Computed values

| Formula | Symmetry | System | Method | Result |
|---|---|---|---|---|
| Sc3Pt2Al | Immm | -2% biaxial strain in the (001) plane | MACE-MPA-0 (machine-learned potential) | minimum optical phonon frequency ω_min at the Γ point (imaginary modes negative) 57.14 cm^-1 |
| HfAuAgLi2S4 | I222 | - | PET-OMAD-S+D3(BJ) (machine-learned potential) | minimum optical phonon frequency ω_min at the Γ point (imaginary modes negative) -38.94 cm^-1 |
| PtIr5 | Cmmm | - | HSE12s | minimum optical phonon frequency ω_min at the Γ point (imaginary modes negative) 117.7 cm^-1 |
| MgCsBr3 | P6_3/mmc | - | vdW-DF3-opt1 | minimum optical phonon frequency ω_min at the Γ point (imaginary modes negative) 37.13 cm^-1 |
| VSn2S6 | R-3 | on the lattice of ZrSn2S6 | r2SCAN+D3(BJ) | minimum optical phonon frequency ω_min at the Γ point (imaginary modes negative) -153.9 cm^-1 |
| LaAcK2Te4 | P2/m | - | DFT-PBEsol | minimum optical phonon frequency ω_min at the Γ point (imaginary modes negative) 39.12 cm^-1; mean clamped-ion dielectric constant 6.221; orientationally averaged refractive index in the long-wavelength limit 2.494 |
| Al5TiY4 | P4/mmm | - | DFT-PBEsol | minimum optical phonon frequency ω_min at the Γ point (imaginary modes negative) 71.83 cm^-1 |
| AlInSc2N4 | P3m1 | same cell size and shape as Sc2GaAlN4 | SevenNet-l3i5 (machine-learned potential) | minimum optical phonon frequency ω_min at the Γ point (imaginary modes negative) 68.40 cm^-1 |